We ran r²SCAN molecular dynamics on the recoil ejection of SiF2 from the surface of non-crystalline SiO₂ with OH, rearranged, then with added HF at an areal density of 2.8 nm⁻² (kick along the outward normal to the group SiF2 as a whole, which has 2 Si-O bonds to the surface and whose Si lies 3.09 Å below the highest atom, 1.45 nm² cell at 0 K, one trajectory after a recoil of 20.83 eV) (remark: a learned potential made the glass) and found that its angle of its flight from the normal (as the SiF2O comes clear) is 70 degrees, its kinetic energy of its lateral motion (as the SiF2O comes clear) is 1.24 eV, its kinetic energy of its rotation and vibration (as the SiF2O comes clear) is 2.25 eV, its kinetic energy of the slab (as the SiF2O comes clear) is 4.12 eV and its largest displacement in the slab (as the SiF2O comes clear) is 1.30 Å.
We ran r²SCAN molecular dynamics on the recoil ejection of AlCl2 from the surface of pristine Al(110) after an uptake of 8.9 Cl atoms nm⁻² (kick along the outward normal to the group AlCl2 as a whole, which has 2 Al-Cl bonds to the surface and whose Al lies 1.66 Å below the highest atom, 0.90 nm² cell at 0 K, one trajectory after a recoil of 3.123 eV) (remark: may be off, as the trajectory didn't conserve energy well) and found that its angle of its flight from the normal (as the AlCl3 comes clear) is 63 degrees, its kinetic energy of its lateral motion (as the AlCl3 comes clear) is 0.34 eV, its kinetic energy of its rotation and vibration (as the AlCl3 comes clear) is 0.11 eV, its kinetic energy of the slab (as the AlCl3 comes clear) is 0.63 eV and its largest displacement in the slab (as the AlCl3 comes clear) is 0.89 Å.
We ran r²SCAN molecular dynamics on the recoil ejection of SiCl from the surface of reconstructed NH₂- and NH-terminated amorphous Si₃N₄ surface with 0.9 HCl/nm² added (kick along the outward normal to the group SiCl as a whole, which has 3 Si-N bonds to the surface and whose Si lies 2.31 Å below the highest atom, 1.16 nm² cell at 0 K, one trajectory after a recoil of 31.97 eV) (remark: a learned potential made the glass) and found that its angle of its flight from the normal (as the Si comes clear) is 25 degrees, its kinetic energy of its lateral motion (as the Si comes clear) is 0.37 eV, its kinetic energy of the slab (as the Si comes clear) is 1.86 eV and its largest displacement in the slab (as the Si comes clear) is 1.05 Å.
We ran r²SCAN molecular dynamics on the recoil ejection of AlF from the surface of AlN (0001) bearing three F atoms for each four Al atoms of the top layer (kick along the outward normal to the group AlF as a whole with ligands that it shared with its neighbours, which has 3 Al-N and 1 F-Al bonds to the surface and whose Al lies 1.81 Å below the highest atom, 1.00 nm² cell at 0 K, one trajectory after a recoil of 13.7 eV) and found that its angle of its flight from the normal (as the AlF2 comes clear) is 45 degrees, its kinetic energy of its lateral motion (as the AlF2 comes clear) is 0.54 eV, its kinetic energy of its rotation and vibration (as the AlF2 comes clear) is 0.42 eV, its kinetic energy of the slab (as the AlF2 comes clear) is 1.89 eV and its largest displacement in the slab (as the AlF2 comes clear) is 0.89 Å.
We ran r²SCAN molecular dynamics on the recoil ejection of HfCl2 from the surface of monoclinic HfO₂ (-111) slab, initially bare and then modified by exchanging O for 2 Cl (0.8 per nm²) (kick along the outward normal to the group HfCl2 as a whole with ligands that it shared with its neighbours, which has 5 Hf-O and 3 Cl-Hf bonds to the surface and whose Hf lies 1.77 Å below the highest atom, 1.31 nm² cell at 0 K, one trajectory after a recoil of 17.1 eV) (remark: may be off, as the trajectory didn't conserve energy well) and found that its angle of its flight from the normal (as the HfCl2O comes clear) is 65 degrees, its kinetic energy of its lateral motion (as the HfCl2O comes clear) is 1.27 eV, its kinetic energy of its rotation and vibration (as the HfCl2O comes clear) is 0.43 eV, its kinetic energy of the slab (as the HfCl2O comes clear) is 2.45 eV and its largest displacement in the slab (as the HfCl2O comes clear) is 0.84 Å.
When the recoil ejection of F from the surface of H-passivated Si(111) (initially one H per top-layer Si) with HF added at a coverage of 3.5 nm⁻² (kick along the outward normal to the F atom, which has 1 F-Si bond to the surface and lies 0.28 Å below the highest atom, 1.15 nm² cell at 0 K, one trajectory after a recoil of 4.66 eV) is calculated with r²SCAN molecular dynamics (remark: may be off, as the trajectory didn't conserve energy well), the angle of its flight from the normal (as the F3Si comes clear) is 58 degrees, the kinetic energy of its lateral motion (as the F3Si comes clear) is 0.18 eV, the kinetic energy of its rotation and vibration (as the F3Si comes clear) is 1.03 eV, the kinetic energy of the slab (as the F3Si comes clear) is 0.20 eV and the largest displacement in the slab (as the F3Si comes clear) is 0.18 Å.